DFT results

Q: What does vdW-DF-cx+U+SOC give for a sheet of CoBr2 (space group P-3m1) (1 layer)?
A: The valence band maximum below the vacuum level is 6.57 eV.

Task: estimate the r²SCAN result for a (100) slab of tetragonal TcKRb2O4 (space group I-4) (d_slab = 12.7 Å).
Answer: valence band maximum below the vacuum level 2.89 eV